## Ir₃Co₄(001) surface in P-1, film thickness 11.6 Å
PBEsol results
density of states within about 0.2 eV of the Fermi level: 1.429 states/eV per atom
spin polarisation near the Fermi level: -12.79 %
largest spin moment on one atom: 1.652 μB

## W₄B₃(110) surface in C2/m, film thickness 11.8 Å
MS0 results
density of states within about 0.2 eV of the Fermi level: 0.459 states/eV per atom

## NiCu₅(10-10) surface in P-3m1, film thickness 6.5 Å
LDA results
density of states within about 0.2 eV of the Fermi level: 0.569 states/eV per atom
spin polarisation near the Fermi level: -21.80 %
largest spin moment on one atom: 0.302 μB

## La5NS4 in I4/mmm, (110) surface, 11.5 Å film
HISS results
density of states within about 0.2 eV of the Fermi level: 0.362 states/eV per atom

## Sr₂Pd₂Ga(100) surface in Immm, film thickness 8.6 Å
LDA results
density of states within about 0.2 eV of the Fermi level: 0.658 states/eV per atom

## Ta11Nb in Cmmm, (010) surface, 13.9 Å film
r2SCAN results
density of states within about 0.2 eV of the Fermi level: 1.245 states/eV per atom

## TaVMo(100) surface in P4/nmm, film thickness 6.2 Å
HSE06 results
density of states within about 0.2 eV of the Fermi level: 0.556 states/eV per atom

## Sc₄Ga₂O, (100) slab, around 8 Å in thickness, indices relative to the ordered structure's axes, outermost Sc exchanged for Lu
HISS results
density of states within about 0.2 eV of the Fermi level: 0.462 states/eV per atom

## ZrRhGe(010) surface in Pnma, film thickness 4.0 Å
r2SCAN results
remark: doubtful: the average over energy may be far from the value at the Fermi level itself, and can even change the other way
density of states within about 0.2 eV of the Fermi level: 0.648 states/eV per atom

## Nb₄NiAs(101) surface in P4/mcc, film thickness 3.9 Å
HSE06 results
density of states within about 0.2 eV of the Fermi level: 0.607 states/eV per atom

## Ti₃Ga, (111) slab, ~9 Å thick
HSE06 results
density of states within about 0.2 eV of the Fermi level: 0.844 states/eV per atom

## LaYIrGa(010) surface in Amm2, film thickness 6.2 Å
PBEsol results
density of states within about 0.2 eV of the Fermi level: 0.907 states/eV per atom

## TiTaSi, (100) film, about 11 Å thick (on the ordered crystal's own axes)
MS0 results
density of states within about 0.2 eV of the Fermi level: 0.749 states/eV per atom

## YScPd₂(110) surface in Fm-3m, film thickness 4.8 Å
PBEsol results
density of states within about 0.2 eV of the Fermi level: 0.794 states/eV per atom

## NbW, (111) slab, ~7 Å thick, outermost Nb replaced by Ta
HLE17 results
density of states within about 0.2 eV of the Fermi level: 1.103 states/eV per atom

## BaIrGa2 in P63/mmc, (10-10) surface, 11.1 Å film
PBEsol results
density of states within about 0.2 eV of the Fermi level: 0.833 states/eV per atom

## Ba2In6Sn in P-3m1, (10-10) surface, 11.7 Å film
PBEsol results
remark: doubtful
density of states within about 0.2 eV of the Fermi level: 0.541 states/eV per atom

## CoNi₂Zn in P4/mmm
optPBE-vdW results
density of states within about 0.2 eV of the Fermi level: 0.886 states/eV per atom
mean Fermi velocity: 2.985 10⁵ m/s
spin polarisation near the Fermi level: -57.92 %
largest spin moment on one atom: 1.675 μB

## Hf₁₀Ga₆N(10-11) surface in P-31m, film thickness 8.7 Å
HSE06 results
density of states within about 0.2 eV of the Fermi level: 0.559 states/eV per atom

## Co2NiCu2 in R-3m, (10-11) surface, 8.5 Å film
vdW-DF2 results
density of states within about 0.2 eV of the Fermi level: 1.035 states/eV per atom
spin polarisation near the Fermi level: -69.93 %
largest spin moment on one atom: 1.863 μB

## Ag₅Al₃(100) surface in C2/m, film thickness 9.2 Å
r2SCAN results
density of states within about 0.2 eV of the Fermi level: 0.315 states/eV per atom

## Sc₄TiSb₅(100) surface in I4/mmm, film thickness 8.1 Å
r2SCAN+D3(BJ)-ATM+SOC results
density of states within about 0.2 eV of the Fermi level: 0.476 states/eV per atom

## WFe₅Al₄ in P4/mmm
HSE12s results
density of states within about 0.2 eV of the Fermi level: 0.262 states/eV per atom
spin polarisation near the Fermi level: -5.18 %
largest spin moment on one atom: 3.200 μB

## CaAuSb, (10-10) slab, ~8 Å thick, outermost Au replaced by Hg
WC results
density of states within about 0.2 eV of the Fermi level: 0.591 states/eV per atom